Computed values

Q: What does r²SCAN+rVV10 give for FrRuCl$_{6}$ (#166)?
A: The magnitude of the spin contribution to the ruthenium magnetic moment in the presence of SOC is 1.78 Bohr magnetons.

Q: What does r²SCAN+U give for NiPtO$_{4}$ (#109)?
A: The magnitude of the spin contribution to the nickel magnetic moment in the presence of SOC is 1.32 Bohr magnetons, the magnitude of the spin contribution to the platinum magnetic moment in the presence of SOC is 0.26 Bohr magnetons and the total spin moment (SOC included) is 2.15 μB per formula unit.